Simulation summary

NbNiPt [Pmmm], superlattice period 1 + 1 / r²SCAN+rVV10 (remark: doubtful: it includes the strain energy of another functional's geometry) / heat of formation: -0.5 eV per atom
IrNiSi3V [R3m] / RPA@r²SCAN / heat of formation: -0.4 eV per atom